{"compound": "defect chalcopyrite CdGa₂Te₄", "method": "hybrid DFT (HSE06)", "total magnetic moment per atom [μ_B/atom]": 0.00}
{"compound": "Si₇C", "space_group": "P4̄3m", "method": "B3LYP", "total magnetic moment per atom [μ_B/atom]": 0.00}
{"compound": "ZnGaON", "space_group": "Pmn2₁", "method": "r2SCAN+rVV10", "total magnetic moment per atom [μ_B/atom]": 0.00}
{"compound": "NaCuTe", "space_group": "P4/nmm", "method": "r2SCANh", "total magnetic moment per atom [μ_B/atom]": 0.00}
{"compound": "Mg₁₇Al₁₁Sn", "space_group": "Cm", "method": "DFT (r2SCAN)", "total magnetic moment per atom [μ_B/atom]": 0.00}
{"compound": "CaLaCrMoO₆", "space_group": "Pc", "method": "hybrid DFT (HSE06)", "total magnetic moment per atom [μ_B/atom]": 0.10}
{"compound": "La₂Ti₃O₉", "space_group": "C2/m", "method": "r2SCAN+rVV10", "total magnetic moment per atom [μ_B/atom]": 0.00}
{"compound": "LiCoAsO4", "space_group": "Pnma", "method": "r2SCAN+rVV10", "total magnetic moment per atom [μ_B/atom]": 0.00}
{"compound": "CsHf₂Sb₃O₁₂", "space_group": "R3̄c", "method": "PBE0", "total magnetic moment per atom [μ_B/atom]": 0.00}
{"compound": "Sr₇Cu₈MgO₁₆", "space_group": "C2/m", "method": "r2SCAN+U", "total magnetic moment per atom [μ_B/atom]": 0.00}
{"compound": "Zr4RhGa", "space_group": "I422", "method": "DFT (r2SCAN)", "total magnetic moment per atom [μ_B/atom]": 0.00}
{"compound": "RbAg₁₅Ga₁₆Se₂₄S₈", "space_group": "P1", "method": "hybrid DFT (HSE06)", "total magnetic moment per atom [μ_B/atom]": 0.00}
{"compound": "Sc₅Si₆", "space_group": "Cmmm", "method": "r2SCAN+rVV10", "total magnetic moment per atom [μ_B/atom]": 0.00}
{"compound": "Sr₃Pd₂Au₃", "space_group": "Cmcm", "method": "DFT (r2SCAN)", "total magnetic moment per atom [μ_B/atom]": 0.00}
{"compound": "beta-Zr₂N₂S", "method": "DFT (r2SCAN)", "total magnetic moment per atom [μ_B/atom]": 0.00}
{"compound": "Zn12Ge5SiO24", "space_group": "P1", "method": "r2SCANh", "total magnetic moment per atom [μ_B/atom]": 0.00}
{"compound": "LiGe2As3", "space_group": "Cc", "method": "r2SCAN+rVV10", "total magnetic moment per atom [μ_B/atom]": 0.00}
{"compound": "As₄Se₃S₃", "space_group": "Pmc2₁", "method": "r2SCAN+rVV10", "total magnetic moment per atom [μ_B/atom]": 0.00}
{"compound": "Li2ZnSiTe4", "space_group": "I-42m", "method": "r2SCAN+rVV10", "total magnetic moment per atom [μ_B/atom]": 0.00}
{"compound": "4H-SnS2", "space_group": "P63mc", "method": "r2SCAN+rVV10", "total magnetic moment per atom [μ_B/atom]": 0.00}
{"compound": "NaAcAu2", "space_group": "Fm-3m", "method": "DFT (r2SCAN)", "total magnetic moment per atom [μ_B/atom]": 0.00}
{"compound": "Nb₁₅PtC₈", "space_group": "Cm", "method": "DFT (r2SCAN)", "total magnetic moment per atom [μ_B/atom]": 0.00}
{"compound": "Mg₇In₂", "space_group": "P3̄1m", "method": "DFT (r2SCAN)", "total magnetic moment per atom [μ_B/atom]": 0.00}
{"compound": "ScIr₂Sn₂", "space_group": "Pmmn", "method": "r2SCAN+rVV10", "total magnetic moment per atom [μ_B/atom]": 0.00}